First-principles data

[DFT-HSE06] CsKCd₂P₂ (P-3m1), (11-20) slab, 8.8 Å film: CBM depth below vacuum = 2.23 eV
[DFT-r2SCAN] YBiO₂I₂, I-site Br (next to 1 Bi, 4 I, 4 O and 4 Y) in a sheet, 1 in 8 (remark: doubtful): CBM depth below vacuum = 4.18 eV